AlAgF6 (R-3), uniaxial strain ∥ [0001]: -3%, transverse dimensions constant / AM05 (remark: doubtful: the average over energy may be far from the value at the Fermi level itself, and can even change the other way) / electronic density of states near the Fermi level (within about 0.2 eV) 1.328 states/eV per atom
ordered MgPt2Al0.5Ga1.5 (C2) / PBEsol / atomic volume 16.6 Å^3/atom
HfMnPtRh (F-43m) / PBEsol (remark: doubtful: the cell is unstable against strain in DFT) / C11 120.4 GPa / C12 225.9 GPa / C44 84.76 GPa
Na2MgH4 (I4/mmm) / AM05 / lowest zone-center optical phonon frequency (negative if imaginary) 94.26 1/cm
C5Cl2BrI2N (P21/c) / r2SCAN+D3(BJ) / hole effective mass (harmonic mean over directions) 2.015 m_e / arithmetic mean of the Voigt and Reuss shear moduli 3.91 GPa / Hill-averaged Young's modulus 10.39 GPa / νH 0.329
ZrTa5C3Ge3 (P3m1) / MACE-MPA-0 (machine-learned potential) / formation energy 0.07 eV atom⁻¹
Zr5Ni4Al (P4/m), uniaxial strain ∥ [110]: +1.6%, transverse dimensions constant / LDA / electronic density of states near the Fermi level (within about 0.2 eV) 0.717 states/eV per atom
C7H6N4S (P-1) / LDA / calculated smallest direct gap 1.999 eV
Ba2ZrSnO6 (P4/mmm) / PBEsol / atomic volume 14.3 Å^3/atom
Cd3PbTe4 (Pm-3m) / TM / atomic volume 28.7 Å^3/atom
ordered Pb2Bi2Se2.5Te2.5 (Pm) / r2SCAN (remark: doubtful: it includes the strain energy of another functional's geometry) / formation energy -0.43 eV atom⁻¹
Sr6Ca6SnSi5 (P-6), +1.5% equibiaxial strain in (0001), other strain components zero / PBEsol / calculated band gap Eg 0.00 eV
InSb (R-3m) / BEEF-vdW / electronic density of states near the Fermi level (within about 0.2 eV) 0.705 states/eV per atom / mean magnitude of the group velocity on the Fermi surface 9.129 10⁵ m/s
C10H14O4Pt (P-1), at 4 gigapascals / HISS (remark: doubtful) / hole effective mass (harmonic mean over directions) 1.226 m_e
cubic double perovskite Sr2AlNbO6, uniaxial strain ∥ [111]: +3.6%, transverse dimensions constant / r2SCAN (remark: doubtful: the result may have an error that comes from the set-up or the analysis) / hole effective mass (harmonic mean over directions) 1.222 m_e
K3NbSe2Te2 (Fmm2) / HISS / calculated smallest direct gap 2.256 eV / hole effective mass (harmonic mean over directions) 0.762 m_e
Pt6CoSi7 (P4/mmm) / HSE06 / formation energy -0.24 eV atom⁻¹
hexagonal CdTe, [0001]–[11-20] shear strain: +3% / SCAN+rVV10 / conduction-band effective mass 0.08 m_e [experimental value: unstrained CdTe (F-43m): electron mass 0.11 m_e (density-of-states)]
MnIr3O8 (R-3m), +2% uniaxial strain along [11-20] / rev-vdW-DF2+SOC / electronic density of states near the Fermi level (within about 0.4 eV) 0.586 states/eV per atom / largest on-site spin moment 2.841 μ_B / largest orbital moment magnitude on any atom 0.050 μ_B
MnInSi (Pnma) / PBEsol (remark: without LO-TO splitting) / maximum zone-center phonon frequency (no LO-TO splitting) 391 1/cm
CdInN (P4/nmm) / HSE06 (remark: doubtful: it includes the strain energy of another functional's geometry) / formation energy 0.52 eV atom⁻¹
ZrTiVN3 (P3m1) / r2SCAN / atomic volume 10.1 Å^3/atom
BeZnSi2As4 (P1) / r2SCAN / formation energy -0.28 eV atom⁻¹
BaMn2O8 (P-3m1) / HLE17 / conduction-band effective mass 2.33 m_e